Simulation summary

tetragonal BaTe₂ (barium telluride) [I4/mcm], (1 0 1) surface plane
functional: r2SCAN
surface energy: 0.4 J/m2

orthorhombic intermetallic Sc₂Ni₄Ga₃ [Cmce], (1 0 0) surface plane, no spin
functional: r2SCAN
surface energy: 1.7 J/m2

tetragonal LaTeCl [P4/nmm], (2 1 1) surface plane
functional: r2SCAN+rVV10
surface energy: 0.6 J/m2

BrF5 [Cmc21], (021) surface
functional: r2SCAN+rVV10
surface energy: 0.1 J/m2

hexagonal intermetallic CaAg₂Zn₃ [P6/mmm], (213̄1) surface plane
functional: r2SCAN
surface energy: 1.0 J/m2

Ag2AlBS4 [I-4], (102) surface
functional: r2SCAN
surface energy: 0.5 J/m2

LuO(OH) [P21/m], (001) surface
functional: r2SCAN
surface energy: 0.4 J/m2

YSbO4 [P21/c], (100) surface
functional: r2SCAN
surface energy: 1.2 J/m2

trigonal ZrGe₂O₆ [P3̄1m], (101̄1) surface plane
functional: r2SCAN+rVV10
surface energy: 1.5 J/m2

monoclinic Zn₃O(SO₄)₂ [P2₁/m], (0 1 0) surface plane
functional: r2SCAN
surface energy: 0.6 J/m2

trigonal CaZnSeS [P3m1], (101̄0) surface plane
functional: r2SCAN
surface energy: 0.4 J/m2

monoclinic Pd₈Ge₂Si [C2/m], (4 0 1) surface plane
functional: r2SCAN
surface energy: 1.4 J/m2

Sm3Au3Bi4 [I-43d], (321) surface
functional: r2SCAN
remark: may be polar
surface energy: 0.9 J/m2

tetragonal ThOs₂Ge₂ (thorium osmium germanide) [I4/mmm], (1 0 3) surface plane
functional: r2SCAN+rVV10
surface energy: 1.8 J/m2

eta-carbide-type Zr₄Pd₂O, (3 1 1) surface plane
functional: PBEsol
surface energy: 1.9 J/m2

rhombohedral SrSn₃Se₄ (strontium tin selenide) [R3m], (213̄1) surface plane
functional: r2SCAN
surface energy: 0.2 J/m2

zinc-blende InSb, (1 1 0) surface plane
functional: r2SCAN+rVV10
surface energy: 0.6 J/m2

cubic intermetallic Li₂HgBi [Fm3̄m], (1 1 0) surface plane
functional: r2SCAN+rVV10
surface energy: 0.6 J/m2

monoclinic Mo₃MnB₄ (molybdenum manganese boride) [Pm], (1 0 2) surface plane
functional: r2SCAN
surface energy: 2.8 J/m2

trigonal intermetallic Hf₃MoZn₂ [P3̄m1], (112̄0) surface plane
functional: r2SCAN
surface energy: 2.0 J/m2

tetragonal In₂SnSe (indium tin selenide) [I4̄2d], (0 0 1) surface plane
functional: r2SCAN+rVV10
surface energy: 0.6 J/m2

tetragonal Ti₅SiSb₂ [I4/mcm], (1 1 0) surface plane
functional: r2SCAN
surface energy: 1.5 J/m2

tetragonal Cs₂SnTe₅ (cesium tin telluride) [I4/mcm], (1 1 0) surface plane
functional: r2SCAN+rVV10
remark: may be polar
surface energy: 0.5 J/m2

BaSrTi2O6 [P4mm], (201) surface
functional: r2SCAN
surface energy: 1.2 J/m2